Relaxed structures from a DFT study of Na on Zn's site at the threading mixed (a+c) dislocation in ZnO (P63mc)

They can include metastable forms and reference structures, such as a clean host or a free molecule. Learned potentials proposed many of the starting structures, and made any amorphous part.

The defect in the dipole's cell (NaO336Zn335, charge -1), relaxed in r2SCAN:
672
Lattice="19.4025 -19.5811 2.2742 19.1206 19.5811 -3.3933 0 0 10.4225" pbc="T T T"
O 21.901 9.299 -1.954
O 17.123 12.072 -2.029
O 23.558 12.124 -1.98
O 15.785 14.913 -2.045
O 20.352 12.105 -1.932
O 18.942 14.923 -1.834
O 22.155 14.928 -1.818
Zn 28.385 7.46 -1.738
Zn 13.817 10.296 -1.688
Zn 26.741 10.236 -1.593
O 17.675 17.747 -1.617
O 20.886 17.726 -1.611
Zn 15.485 13.085 -1.503
Zn 25.167 7.481 -1.407
Zn 17.026 10.2 -1.434
Zn 23.519 10.259 -1.378
Zn 25.187 13.052 -1.392
Zn 26.904 4.737 -1.343
Zn 18.698 7.415 -1.309
Zn 21.956 7.457 -1.272
Zn 20.278 10.233 -1.331
Zn 18.706 13.032 -1.324
Zn 21.958 13.044 -1.283
Zn 17.265 15.831 -1.209
Zn 20.519 4.665 -1.097
Zn 23.746 4.681 -1.134
Zn 20.535 15.834 -1.131
Zn 35.726 0.901 -0.978
Zn 32.516 1.276 -1.037
Zn 28.875 2.078 -1.033
Zn 25.743 1.916 -0.906
Zn 19.282 18.63 -0.899
Zn 30.662 -0.573 -0.791
Zn 19.352 1.906 -0.816
Zn 22.551 1.904 -0.828
O 32.873 4.73 -0.64
Zn 21.32 -0.887 -0.484
Zn 24.514 -0.883 -0.52
Zn 27.681 -0.836 -0.549
O 8.455 1.938 -0.512
O 11.653 1.885 -0.526
Zn 34.578 3.751 -0.436
O 7.221 4.702 -0.286
Zn 26.53 -3.664 -0.182
Zn 13.009 0.557 -0.209
O 10.553 4.622 -0.125
O 9.029 7.471 -0.09
Zn 29.781 -3.592 -0.038
Zn 3.646 0.915 0.03
Zn 6.848 0.929 0.016
Zn 10.028 0.874 0.006
O 10.695 10.312 0.037
Zn 28.37 -6.444 0.112
O 29.999 4.665 0.092
Zn 17.026 -3.747 0.163
Zn 5.584 3.73 0.247
O 12.308 7.383 0.16
O 28.307 7.488 0.226
Zn 8.835 3.712 0.308
O 13.87 10.307 0.309
Zn 31.566 -6.349 0.404
O 13.957 4.404 0.354
Zn 7.363 6.539 0.433
O 26.681 10.274 0.375
Zn 12.127 3.573 0.519
Zn 31.662 3.689 0.521
O 15.473 7.363 0.48
O 15.514 13.129 0.5
O 33.889 -1.564 0.629
O 26.888 4.697 0.623
Zn 10.598 6.47 0.598
Zn 29.979 6.539 0.641
O 25.138 7.477 0.562
O 17.059 10.231 0.555
O 23.493 10.278 0.596
O 25.134 13.103 0.582
Zn 15.579 -6.589 0.705
O 12.343 -4.743 0.656
O 18.723 7.405 0.677
O 21.958 7.444 0.705
O 20.286 10.242 0.65
O 18.729 13.058 0.664
O 21.941 13.079 0.696
O 10.743 -7.507 0.823
Na 33.243 -3.724 0.76
O 17.249 4.551 0.78
O 23.757 4.644 0.841
Zn 12.237 9.286 0.776
Zn 28.35 9.342 0.834
O 17.288 15.898 0.79
O 32.41 1.743 0.869
O 28.935 1.941 0.94
O 20.537 4.622 0.887
Zn 13.827 6.33 0.933
Zn 13.808 12.217 0.909
O 20.512 15.886 0.853
Zn 14.005 -9.367 0.966
O 35.715 1.066 1.009
Zn 14.045 -3.947 1.063
O 25.775 1.852 1.076
Zn 26.797 6.586 1.108
Zn 15.398 9.275 1.059
Zn 25.132 9.345 1.146
O 19.255 18.696 1.079
O 7.595 -7.482 1.205
Zn 12.422 -6.607 1.243
O 9.301 -4.7 1.227
O 30.666 -0.58 1.179
O 16.164 1.719 1.19
O 19.372 1.831 1.17
O 22.577 1.847 1.155
Zn 28.544 3.835 1.18
Zn 18.657 9.303 1.247
Zn 17.065 12.119 1.184
Zn 15.554 14.988 1.213
Zn 17.077 6.477 1.253
Zn 23.591 6.538 1.335
Zn 21.911 9.326 1.279
Zn 20.332 12.108 1.295
Zn 23.567 12.127 1.257
Zn 10.823 -9.361 1.429
O 27.726 -0.926 1.426
Zn 35.517 -0.885 1.404
Zn 15.582 3.628 1.361
Zn 20.351 6.526 1.38
Zn 18.877 14.894 1.378
Zn 22.125 14.905 1.416
O 6.21 -4.644 1.481
O 11.333 -1.958 1.529
O 21.343 -0.961 1.5
O 24.552 -0.955 1.461
Zn 25.392 3.744 1.487
O 34.518 3.925 1.527
O 14.926 -1.375 1.568
O 18.122 -1.021 1.568
Zn 32.498 -0.81 1.606
Zn 18.902 3.73 1.56
Zn 22.171 3.739 1.586
Zn 17.645 17.674 1.594
Zn 20.853 17.68 1.621
Zn 9.253 -6.586 1.723
O 8.171 -1.83 1.667
O 12.966 0.582 1.746
Zn 10.948 -3.847 1.78
O 23.348 -3.75 1.78
O 26.615 -3.745 1.81
O 4.971 -1.835 1.755
Zn 27.429 0.998 1.786
Zn 30.639 1.396 1.773
Zn 34.146 2.001 1.773
O 20.13 -3.759 1.87
Zn 17.821 0.907 1.934
Zn 20.993 0.947 1.903
Zn 24.204 0.953 1.862
O 20.134 -14.891 2.045
O 23.355 -14.885 1.962
O 21.901 -6.546 2.037
O 25.145 -6.537 1.995
O 29.971 -3.647 1.999
O 10.047 0.947 1.978
O 3.669 0.964 2.012
O 6.877 0.98 1.995
O 21.897 -12.116 2.122
O 25.146 -12.099 2.083
O 23.567 -9.327 2.101
O 26.832 -9.303 2.13
O 28.42 -6.478 2.105
O 16.964 -3.883 2.124
Zn 7.827 -3.72 2.102
Zn 29.402 -1.743 2.132
Zn 14.85 0.633 2.114
O 20.338 -9.344 2.223
O 18.69 -6.594 2.242
Zn 4.638 -3.723 2.236
Zn 22.968 -1.849 2.209
Zn 26.175 -1.84 2.194
O 5.61 3.777 2.231
Zn 19.836 -18.693 2.343
O 16.972 -14.834 2.257
O 18.685 -12.097 2.305
Zn 19.768 -1.857 2.281
O 8.878 3.776 2.298
O 31.684 -6.307 2.427
Zn 16.587 -1.973 2.386
Zn 13.053 -1.463 2.35
Zn 9.829 -0.978 2.355
Zn 6.59 -0.924 2.436
O 31.399 3.746 2.435
O 7.385 6.573 2.415
O 17.108 -9.338 2.508
Zn 21.767 -4.645 2.53
Zn 24.988 -4.629 2.486
Zn 3.368 -0.935 2.479
O 12.21 3.671 2.522
Zn 21.762 -15.881 2.55
Zn 28.3 -4.547 2.578
Zn 33.05 4.707 2.617
O 10.64 6.5 2.586
O 29.849 6.554 2.612
Zn 18.574 -15.905 2.673
Zn 23.534 -13.059 2.682
O 15.47 -12.094 2.66
Zn 25.203 -10.234 2.729
Zn 23.54 -7.442 2.674
Zn 26.785 -7.402 2.694
O 15.486 -6.55 2.669
Zn 18.631 -4.696 2.72
Zn 11.729 1.739 2.692
Zn 2.062 1.855 2.734
Zn 5.276 1.881 2.707
Zn 8.489 1.871 2.72
Zn 20.319 -13.08 2.787
Zn 21.981 -10.267 2.781
Zn 28.441 -10.226 2.822
Zn 20.351 -7.473 2.805
O 12.28 9.278 2.772
O 28.259 9.32 2.803
O 13.913 -9.315 2.931
Zn 30.042 -7.345 2.87
O 13.846 -3.671 2.914
Zn 7.236 4.673 2.937
O 13.883 6.321 2.936
O 13.87 12.182 2.912
Zn 17.143 -13.051 3.05
Zn 18.778 -10.262 2.982
O 33.407 -3.512 3.025
O 12.31 -12.064 3.138
Zn 17.163 -7.477 3.108
Zn 31.645 -4.381 3.061
O 28.355 3.706 3.145
Zn 10.534 4.581 3.085
O 26.701 6.519 3.078
Zn 9.006 7.469 3.127
O 15.446 9.244 3.055
O 25.082 9.313 3.116
O 12.332 -6.514 3.21
Zn 15.505 -4.663 3.215
O 17.113 6.431 3.243
O 18.678 9.277 3.231
Zn 10.654 10.322 3.244
O 17.108 12.107 3.176
O 23.555 12.125 3.23
O 15.615 14.997 3.242
Zn 15.585 -10.265 3.337
Zn 30.034 4.733 3.319
O 23.54 6.482 3.309
O 21.899 9.3 3.256
O 20.348 12.107 3.278
O 10.736 -9.293 3.393
O 35.484 -0.827 3.384
O 15.647 3.546 3.368
O 20.343 6.479 3.36
Zn 12.245 7.379 3.368
O 18.906 14.919 3.368
O 22.14 14.928 3.395
Zn 13.971 -13.054 3.493
O 32.442 -0.555 3.523
O 18.907 3.66 3.55
O 25.291 3.653 3.461
Zn 13.843 4.405 3.535
Zn 28.363 7.486 3.474
Zn 13.82 10.295 3.529
Zn 14.004 -7.478 3.577
O 22.125 3.665 3.567
Zn 26.733 10.246 3.618
O 17.665 17.738 3.579
O 20.876 17.719 3.603
O 9.168 -6.511 3.69
O 10.808 -3.71 3.744
O 30.567 1.304 3.732
Zn 15.414 7.359 3.691
Zn 15.462 13.082 3.712
Zn 12.409 -10.239 3.799
O 24.133 0.866 3.842
O 27.345 0.9 3.77
O 34.197 2.105 3.753
Zn 25.16 7.483 3.803
Zn 17.022 10.221 3.772
Zn 23.516 10.26 3.834
Zn 25.183 13.055 3.819
Zn 12.512 -4.683 3.906
Zn 33.847 -1.828 3.906
O 17.779 0.834 3.911
O 20.945 0.869 3.882
Zn 26.891 4.738 3.872
Zn 18.695 7.423 3.901
Zn 21.954 7.458 3.939
Zn 20.278 10.234 3.882
Zn 18.709 13.027 3.899
Zn 21.957 13.042 3.93
Zn 17.212 4.608 3.988
Zn 17.256 15.834 3.996
Zn 10.841 -7.465 4.069
O 7.74 -3.641 4.074
O 29.308 -1.88 4.127
O 14.772 0.578 4.074
Zn 20.518 4.667 4.112
Zn 23.742 4.681 4.076
Zn 20.514 15.827 4.078
O 4.586 -3.664 4.213
O 22.913 -1.92 4.187
O 26.12 -1.917 4.171
Zn 35.726 0.932 4.211
Zn 32.496 1.338 4.225
Zn 28.87 2.102 4.18
O 19.844 -18.622 4.326
O 19.714 -1.93 4.258
O 12.964 -1.325 4.313
O 9.74 -0.886 4.341
Zn 25.746 1.913 4.308
Zn 19.27 18.622 4.312
Zn 7.64 -7.475 4.447
O 16.588 -2.099 4.362
O 6.522 -0.851 4.416
Zn 30.67 -0.56 4.45
Zn 16.149 1.857 4.4
Zn 19.354 1.907 4.395
Zn 22.554 1.903 4.383
O 21.775 -15.83 4.53
Zn 9.332 -4.729 4.475
O 21.704 -4.689 4.504
O 24.947 -4.671 4.467
O 3.323 -0.875 4.458
O 18.571 -15.817 4.648
O 28.27 -4.607 4.576
O 32.944 4.819 4.585
O 23.539 -13.023 4.66
O 25.204 -10.22 4.709
O 23.513 -7.452 4.651
O 26.787 -7.418 4.682
O 18.536 -4.752 4.686
Zn 6.201 -4.667 4.721
Zn 21.327 -0.888 4.726
Zn 24.527 -0.889 4.689
Zn 27.703 -0.843 4.663
O 2.028 1.911 4.713
O 5.24 1.934 4.686
O 8.456 1.936 4.699
O 11.653 1.883 4.684
O 20.308 -13.033 4.761
O 21.959 -10.248 4.754
O 28.466 -10.221 4.81
O 20.292 -7.482 4.774
Zn 11.253 -2.081 4.77
Zn 14.893 -1.299 4.799
Zn 18.108 -0.908 4.79
Zn 34.592 3.759 4.77
O 18.734 -10.242 4.95
O 30.075 -7.376 4.87
Zn 8.132 -1.883 4.897
O 7.221 4.699 4.923
O 17.11 -12.987 5.014
Zn 23.332 -3.684 5.005
Zn 26.575 -3.671 5.015
Zn 4.939 -1.876 4.986
Zn 13.009 0.556 5.001
Zn 18.257 -17.717 5.088
O 17.078 -7.5 5.074
O 31.672 -4.424 5.098
Zn 20.138 -3.676 5.101
O 10.553 4.62 5.085
O 9.026 7.464 5.118
Zn 23.393 -14.916 5.195
Zn 25.137 -6.485 5.225
O 15.349 -4.769 5.169
Zn 29.854 -3.558 5.195
Zn 3.647 0.914 5.241
Zn 6.849 0.927 5.227
Zn 10.029 0.872 5.217
O 10.688 10.295 5.238
Zn 20.199 -14.927 5.283
Zn 25.157 -12.099 5.312
O 15.519 -10.249 5.302
Zn 23.584 -9.297 5.335
Zn 21.918 -6.491 5.272
Zn 28.387 -6.436 5.332
O 29.867 4.788 5.28
Zn 21.942 -12.118 5.359
Zn 26.819 -9.277 5.354
Zn 17.031 -3.744 5.373
O 12.307 7.379 5.37
O 28.274 7.533 5.44
Zn 17.072 -14.885 5.504
O 13.9 -12.994 5.46
Zn 20.386 -9.316 5.464
O 13.9 -7.514 5.542
Zn 18.739 -6.534 5.485
Zn 5.585 3.728 5.457
Zn 8.835 3.711 5.519
O 13.87 10.299 5.526
Zn 18.769 -12.107 5.55
Zn 31.623 -6.354 5.621
Zn 31.591 4.032 5.643
O 13.956 4.403 5.565
Zn 7.362 6.535 5.643
O 26.667 10.292 5.587
Zn 17.193 -9.337 5.749
Zn 12.127 3.571 5.729
O 15.473 7.359 5.69
O 15.509 13.104 5.698
O 12.321 -10.255 5.764
O 26.857 4.711 5.836
Zn 10.596 6.468 5.809
O 25.123 7.486 5.771
O 17.059 10.23 5.759
O 23.487 10.283 5.807
O 25.128 13.11 5.793
Zn 15.588 -12.114 5.89
Zn 15.583 -6.582 5.914
O 12.345 -4.736 5.868
O 33.839 -1.719 5.898
Zn 29.95 6.639 5.881
O 18.721 7.405 5.887
O 21.952 7.447 5.916
O 20.283 10.245 5.862
O 18.724 13.062 5.882
O 21.937 13.081 5.907
O 10.742 -7.495 6.034
O 17.248 4.55 5.991
Zn 12.233 9.283 5.987
O 17.298 15.909 5.974
Zn 33.345 -3.647 6.071
O 28.941 1.984 6.148
O 20.532 4.623 6.098
O 23.744 4.648 6.051
Zn 13.827 6.329 6.143
Zn 28.338 9.381 6.055
Zn 13.802 12.208 6.148
O 20.507 15.885 6.059
Zn 14.01 -9.357 6.176
O 35.755 1.013 6.196
O 32.56 1.346 6.199
Zn 14.047 -3.937 6.273
O 25.778 1.857 6.289
Zn 26.781 6.599 6.319
Zn 15.401 9.271 6.269
O 19.249 18.692 6.29
Zn 12.414 -12.105 6.384
O 7.592 -7.474 6.414
O 9.298 -4.695 6.439
O 30.608 -0.578 6.394
O 16.164 1.719 6.401
O 19.372 1.832 6.381
O 22.577 1.849 6.366
Zn 28.511 3.865 6.417
Zn 25.125 9.352 6.358
Zn 17.062 12.113 6.407
Zn 15.588 14.958 6.437
Zn 12.423 -6.601 6.452
Zn 17.076 6.476 6.465
Zn 23.584 6.541 6.547
Zn 18.654 9.303 6.458
Zn 21.907 9.329 6.492
Zn 20.329 12.111 6.511
Zn 23.563 12.131 6.47
Zn 10.815 -9.35 6.635
O 27.702 -0.919 6.634
Zn 35.505 -0.916 6.601
Zn 15.58 3.627 6.572
Zn 20.347 6.527 6.591
Zn 18.869 14.9 6.606
Zn 22.12 14.908 6.627
O 6.203 -4.641 6.693
O 11.332 -1.956 6.74
O 21.339 -0.959 6.709
O 24.541 -0.954 6.669
Zn 25.374 3.744 6.699
O 34.527 3.876 6.731
O 14.925 -1.376 6.777
O 18.12 -1.019 6.779
Zn 32.493 -0.64 6.768
Zn 18.899 3.729 6.771
Zn 22.163 3.739 6.798
Zn 17.639 17.669 6.82
Zn 20.85 17.678 6.829
Zn 9.249 -6.581 6.934
O 8.168 -1.829 6.878
Zn 10.946 -3.845 6.991
O 23.342 -3.749 6.989
O 26.595 -3.746 7.005
O 4.966 -1.836 6.967
O 12.966 0.582 6.957
Zn 27.447 1.007 6.986
Zn 30.681 1.496 6.96
Zn 34.216 1.959 6.999
O 18.23 -17.654 7.065
O 20.131 -3.756 7.08
Zn 17.821 0.908 7.145
Zn 20.993 0.948 7.113
Zn 24.207 0.953 7.07
O 23.357 -14.885 7.173
O 21.903 -6.545 7.248
O 25.143 -6.539 7.206
O 29.897 -3.647 7.185
O 10.047 0.947 7.189
O 3.67 0.96 7.223
O 6.877 0.979 7.207
O 20.141 -14.887 7.256
O 21.902 -12.115 7.333
O 25.146 -12.101 7.293
O 23.568 -9.327 7.311
O 26.829 -9.308 7.339
O 28.415 -6.489 7.319
O 16.967 -3.88 7.334
Zn 7.822 -3.719 7.313
Zn 14.85 0.633 7.326
O 20.343 -9.34 7.434
Zn 4.627 -3.724 7.447
Zn 22.962 -1.849 7.42
Zn 26.161 -1.841 7.401
Zn 29.382 -1.726 7.355
O 5.608 3.774 7.442
O 16.986 -14.826 7.471
O 18.696 -12.09 7.517
O 18.696 -6.587 7.452
Zn 19.766 -1.855 7.492
O 31.395 3.651 7.476
O 8.877 3.774 7.51
Zn 19.835 -18.688 7.553
O 31.676 -6.392 7.604
Zn 16.586 -1.971 7.597
Zn 13.051 -1.461 7.561
Zn 9.827 -0.978 7.566
Zn 6.585 -0.925 7.647
O 7.38 6.567 7.626
O 17.123 -9.323 7.717
Zn 21.764 -4.645 7.741
Zn 24.977 -4.63 7.695
Zn 3.361 -0.939 7.689
O 12.21 3.669 7.733
Zn 21.766 -15.882 7.761
Zn 28.253 -4.558 7.794
Zn 33.062 4.626 7.834
O 10.638 6.495 7.798
O 29.873 6.496 7.845
Zn 18.584 -15.898 7.889
Zn 23.535 -13.06 7.894
O 15.499 -12.058 7.86
Zn 25.201 -10.237 7.941
Zn 23.539 -7.443 7.886
Zn 26.779 -7.41 7.909
O 15.492 -6.544 7.88
Zn 18.633 -4.691 7.932
Zn 11.729 1.738 7.904
Zn 2.066 1.851 7.946
Zn 5.276 1.878 7.919
Zn 8.488 1.87 7.931
Zn 20.326 -13.078 8
Zn 21.984 -10.267 7.993
Zn 28.436 -10.235 8.032
Zn 20.353 -7.471 8.018
O 12.277 9.27 7.984
O 28.269 9.301 8.021
O 13.924 -9.303 8.143
Zn 30.028 -7.37 8.095
O 13.848 -3.666 8.126
O 33.397 -3.582 8.097
Zn 7.234 4.667 8.15
O 13.883 6.317 8.147
Zn 18.785 -10.256 8.194
Zn 31.541 -4.446 8.153
O 13.849 12.194 8.153
Zn 17.153 -13.041 8.257
Zn 17.17 -7.465 8.321
Zn 10.534 4.577 8.297
O 26.707 6.518 8.288
Zn 9.001 7.456 8.34
O 15.442 9.239 8.266
O 25.085 9.312 8.328
O 12.314 -12.043 8.353
O 12.334 -6.508 8.421
Zn 15.507 -4.658 8.426
O 28.388 3.716 8.379
O 18.684 9.266 8.442
O 17.113 6.429 8.455
O 23.544 6.483 8.522
Zn 10.642 10.293 8.462
Zn 15.603 -10.236 8.553
O 10.733 -9.281 8.603
O 35.479 -0.846 8.572
O 15.647 3.544 8.579
Zn 30.121 4.662 8.557
O 20.347 6.476 8.571
Zn 12.245 7.373 8.579
Zn 14.01 -12.96 8.726
O 32.424 -0.605 8.726
O 25.299 3.659 8.674
Zn 13.842 4.402 8.746
Zn 14.008 -7.465 8.788
O 18.907 3.659 8.761
O 22.129 3.666 8.78
O 9.166 -6.505 8.902
O 30.562 1.29 8.915
Zn 15.412 7.356 8.903
Zn 12.412 -10.21 9.005
O 10.808 -3.707 8.955
O 27.336 0.903 8.974
O 34.22 2.084 8.972
Zn 12.514 -4.677 9.116
Zn 33.837 -1.852 9.096
O 17.778 0.833 9.122
O 20.942 0.869 9.092
O 24.129 0.869 9.051
Zn 17.211 4.605 9.2
Zn 10.842 -7.452 9.281
O 7.738 -3.638 9.285
O 14.772 0.577 9.286
O 4.582 -3.661 9.424
O 22.904 -1.918 9.399
O 26.102 -1.914 9.382
O 29.279 -1.877 9.353
O 19.855 -18.633 9.535
O 19.709 -1.932 9.47
O 12.962 -1.323 9.525
O 16.585 -2.101 9.574
O 9.738 -0.884 9.553
O 6.52 -0.849 9.627
Zn 16.148 1.856 9.612
O 21.774 -15.833 9.741
Zn 7.634 -7.46 9.662
Zn 9.332 -4.723 9.687
O 21.692 -4.692 9.715
O 24.919 -4.676 9.677
O 3.319 -0.873 9.669
O 28.183 -4.623 9.783
O 18.571 -15.833 9.864
O 23.534 -13.026 9.872
O 25.197 -10.226 9.921
O 23.503 -7.457 9.863
O 26.768 -7.431 9.894
O 18.528 -4.757 9.899
Zn 6.198 -4.661 9.933
O 2.025 1.911 9.925
O 5.239 1.936 9.898
O 20.303 -13.039 9.974
O 21.953 -10.251 9.966
O 28.453 -10.239 10.02
O 20.286 -7.487 9.986
Zn 11.251 -2.078 9.982
Zn 14.89 -1.3 10.011
Zn 18.104 -0.909 10.003
O 30.035 -7.424 10.09
O 31.405 -4.569 10.075
Zn 8.13 -1.88 10.109
O 17.099 -13.001 10.223
O 18.727 -10.25 10.163
Zn 23.314 -3.682 10.219
Zn 4.936 -1.873 10.197
Zn 18.27 -17.737 10.304
O 17.072 -7.512 10.288
Zn 20.129 -3.677 10.315
Zn 23.392 -14.918 10.407
Zn 25.127 -6.487 10.435
O 15.346 -4.776 10.38
Zn 20.198 -14.933 10.495
Zn 25.153 -12.103 10.524
O 15.511 -10.275 10.519
Zn 23.579 -9.301 10.547
Zn 21.91 -6.493 10.484
Zn 21.937 -12.122 10.571
Zn 26.814 -9.286 10.567
Zn 17.069 -14.898 10.714
O 13.897 -13.053 10.686
Zn 20.379 -9.321 10.676
Zn 18.732 -6.54 10.698
Zn 18.759 -12.116 10.761
O 13.897 -7.524 10.753
O 12.32 -10.277 10.97
Zn 17.184 -9.349 10.964
Zn 15.579 -12.14 11.119
Zn 12.427 -12.124 11.602
O 18.223 -17.669 12.281
